## cubic NiIr₇ in Fm-3m
DFT (PBEsol) results
minority-spin transport electron-phonon coupling constant: 0.54

## tetragonal MnCo₈ in I4/mmm
DFT (PBEsol) results
minority-spin transport electron-phonon coupling constant: 0.93